At the DFT (r2SCAN) level, Ag2Ca3Sr2 in C2/m, no. 12 shows a C11 of 29.0 GPa, a C12 of 20.0 GPa, a C13 of 16.7 GPa, a C22 of 32.8 GPa, a C23 of 19.5 GPa and a C33 of 28.8 GPa.
At the r2SCAN+U level, Cu3ZnFe4O12 in Im-3 shows a C11 of 302 GPa, a C12 of 154 GPa and a C44 of 75.7 GPa.
At the DFT (r2SCAN) level, EuPdSb in Pnma, no. 62 shows a C44 of 43.2 GPa, a C55 of 38.3 GPa and a C66 of 34.0 GPa.
According to DFT (r2SCAN), InMg2Ru in Imm2, no. 44 has a C44 of 36.6 GPa, a C55 of 106 GPa and a C66 of 86.2 GPa.
According to r2SCAN+U, F6MnZn2 in R3, no. 146 has a C15 of 1.7 GPa.
At the DFT (r2SCAN) level, AlBiO6Sb in P-31c, no. 163 shows a C11 of 309 GPa, a C12 of 121 GPa, a C13 of 105 GPa, a C33 of 216 GPa, a C44 of 98.8 GPa and a C15 of 20.0 GPa.
According to DFT (r2SCAN), Ca4PdAg3 in P4/mmm has a C11 of 69.2 GPa, a C12 of 30.8 GPa, a C13 of 34.4 GPa, a C33 of 60.8 GPa, a C44 of 21.8 GPa and a C66 of 20.8 GPa.
According to r2SCAN+rVV10, Ba2GaScSe5 in Cmc21, no. 36 has a C11 of 93.5 GPa, a C12 of 24.5 GPa, a C13 of 32.0 GPa, a C22 of 56.9 GPa, a C23 of 33.1 GPa and a C33 of 61.7 GPa.